{"formula": "zinc-blende HgSe", "sg": "F-43m, cubic", "case": "Al substituting for Hg (AlHg), dopant: Al, 12.5%", "xc": "DFT-LDA", "theoretical energy separation between the highest filled and lowest empty states [eV]": 0.000}
{"formula": "TiSi (010)", "sg": "Cmmm, orthorhombic", "case": "slab thickness = 4.1 Å", "xc": "DFT (PBEsol)", "density of states N(E) averaged over approximately EF ± 0.2 eV [states/eV per atom]": 0.561}